HSE06 run on K2Cd(CO3)2 in R-3m finished: calculated VBM–CBM gap = 4.60 eV